| crystal | theory | remark | conduction band offset Ec(second layer) − Ec(first layer) [eV] | valence band offset Ev(first layer) − Ev(second layer) [eV] | calculated energy gap of the first layer [eV] | calculated energy gap of the second layer [eV] |
|---|---|---|---|---|---|---|
| In0.875Ga0.125Sb/In0.5Ga0.5Sb on In0.875Ga0.125Sb(001) | HSE06 + SOC | a layer has next to no gap | -0.007 | -0.094 | 0.051 | -0.049 |
| Al0.875Ga0.125As0.625P0.375/In0.125Ga0.875As on GaAs(001) | HSE06 + SOC | - | -0.147 | -0.683 | 1.920 | 1.089 |